Calculated properties

Task: estimate the r²SCAN result for a Ga atom (bonded to 4 O; 3.74 Å from the defect) at an O vacancy holding two H (charge 0; as two H on metals; the missing O was bonded to 2 In and 2 Ga; nearest metals Ga at 1.8 Å, In at 2.1 Å, Ga at 2.4 Å, In at 2.5 Å and In at 3.6 Å) in amorphous InGaZnO₄ quenched at 270 K/ps (remark: such values missed their lab check; a learned potential made the glass).
Answer: quadrupole coupling C_Q of ⁷¹Ga 13.1 MHz and field-gradient asymmetry η 0.89

Task: estimate the r²SCAN result for Ge-substituted ZnO (P63mc, Zn-site dopant fraction 2.08%, dopant density 8.8×10²⁰ cm⁻³) (periodically repeated neutral dopants, lattice constants fixed at the undoped r2SCAN values, no SOC) (remark: the same calculation in HSE06 missed its lab check; the Fermi level is uncertain).
Answer: Fermi level above the valence band edge 2.573 eV and rise of the absorption edge 1.518 eV

Task: estimate the HSE result for Ge_{Zr} in monoclinic O₂Zr [P2₁/c, monoclinic] (charge +1, spin 1/2, about C1 symmetry, nucleus: Zr with 7 O at 2.03 to 2.22 Å, 2.21 Å from the atom with the most spin) (remark: the isotropic part lacks core polarization).
Answer: axial ⁹¹Zr hyperfine coupling b (A∥ = a + 2b) -0.55 MHz

Task: estimate the r2SCAN+rVV10 result for a (001)-oriented TiO₂/GeO₂ superlattice in the rutile structure ((m, n) = (2, 1) cation layers, stress σ = 0, space group P21/c) (remark: not checked against measurements).
Answer: effective coordination number of Ge 6, largest displacement of Ge from its ideal site 0.00 Å and largest displacement of O from its ideal site 0.05 Å

Q: What does transition-state theory on rev-vdW-DF2//r2SCAN+rVV10 give for the reaction O-H* + HfI4 → O-HfI3* + HI at a full inhibitor layer of (dimethylamino)trimethylsilane (bound by SiMe3(NMe2) + H* → SiC3H9* + C2H7N; 2.8 per nm²) on amorphous SiO2 with 4.1 OH per nm² (1.45 nm² cell, gas at 10 Pa) (remark: not checked against measurements; an unconfirmed saddle; one patch of a glass that a learned potential made; the slab has a lower form; with estimated vibrations)?
A: The Arrhenius activation energy of the reaction from the adsorbed state (250 °C) is 2.03 eV, the log10 of the rate constant of the reaction from the adsorbed state in s⁻¹ (250 °C) is -6.6, the log10 of the reverse rate constant in s⁻¹ (250 °C) is 9.4 and the log10 of the reaction probability per collision (250 °C) is -21.8.

Q: What does LDA on r2SCAN+rVV10 geometries give for a tetragonal P4mm KNbO₃(001) ferroelectric capacitor with Pt(001) electrodes under short-circuit boundary conditions (17 cation planes thick, ending in KO, fcc Pt strained to fit the film, abrupt single-domain model) (remark: the same calculation in r2SCAN+rVV10 missed its lab check; a band edge may be pinned at the Fermi level; includes any change in the interface's bonding)?
A: The change in the electron barrier on polarization switching (pointing away from the electrode minus toward it) is 0.76 eV.

Q: What does r2SCAN+rVV10 give for Mn adatom on suspended graphene with a 5-7 tilt grain boundary (misorientation angle 21.8°) (adsorbed state, relaxed) (remark: this method missed its lab check)?
A: The distance from the sheet's mid-plane is 2.12 Å.

Q: What does DFT-LDA give for polar o-Hf₀.₅Zr₀.₅O₂ co-doped on the cation sublattice with Al (12.5%) and W (6.25%) (0 GPa, Hf₁₃Zr₁₃Al₄W₂O₆₄ quasirandom supercell, single configuration, single domain, 1-axis on the long axis, 3-axis on the polarization vector as defined from cubic fluorite) (remark: not checked against measurements)?
A: The piezoelectric constant e33 is -2.10 C/m², the piezoelectric constant e31 is -2.57 C/m², the piezoelectric constant e32 is -1.99 C/m², the piezoelectric constant e15 is -0.49 C/m² and the piezoelectric constant e24 is 0.62 C/m².

Task: estimate the PBE0-D3(BJ)//ωB97X-D3(BJ) result for gas-phase negative ion formation via e⁻ + MoCl₄I → MoCl₄ + I⁻ (remark: not checked against measurements).
Answer: thermochemical threshold energy at 0 K -2.28 eV

Q: What does DFT-LDA give for α-In₂Se₃-like monolayer Ga₂S₃ (ε_xx = ε_yy = +2%, geometry optimized from a polar structure, bottom metal CN = 4, top metal CN = 6) (remark: not checked against measurements)?
A: The lattice constant is 3.626 Å, the thickness between its outer atomic planes is 5.80 Å, the height of the middle anion above the metals' mean is 0.344 Å, the out-of-plane 2D polarization (positive upward) is -13.00 pC/m, the electrostatic potential step (vacuum above minus below) is -1.468 V and the mean in-plane 2D stress (positive if tensile) is 2.85 N/m.

Task: estimate the PBEsol on HSE06 geometries result for Cu_{C} in diamond (C) (charge 0, spin 3/2, about Td symmetry, nucleus: Cu with 4 C at 1.79 Å, part of the defect and with the most spin).
Answer: net spin on the atom (in its Voronoi cell) 0.700 electrons

Task: estimate the DFT-LDA result for wurtzite-structure GaN with 16.7% of its cation sites occupied by B ((0001) layer biaxially strained by +2%, one quasi-random Ga₄₀B₈N₄₈ structure, one polar domain) (remark: not checked against measurements).
Answer: piezoelectric constant e33 1.05 C/m², piezoelectric constant e31 0.00 C/m², piezoelectric constant e15 -0.05 C/m² and piezoelectric constant e31,f of a clamped film -0.24 C/m²